Q³ α-cristobalite SiO2(101) surface (4.9 SiOH nm⁻²), band of the rock of CH3 bonded to Si (mixed with the antisymmetric Si-C stretch of CH3 bonded to Si; the 2nd highest in wavenumber of 3 such; 2 modes per cell) at the reacting site before the step O-SiMe3* + Al2Me6 → O-Al2Me5* + SiMe4 (earlier: SiMe3(NMe2) binds at O-H and loses NMe2 as HNMe2), cell covering 1.6 square nanometres
functional: r2SCAN+rVV10
remark: not checked against measurements
surface-normal component of the infrared intensity per cell: 0.1 km/mol